DFT results

- initially bare Ir(111), after adsorbing 15.7 O per nm², 0.76 nm² cell: r²SCAN+rVV10 (remark: a rebuilt layer, which a real surface needn't reach; from a provisional projection) mean O-Ir ICOHP for added O bonded to 3 Ir -3.42 eV, ICOBI_avg (O–Ir) for added O with 3 O–Ir bonds 0.42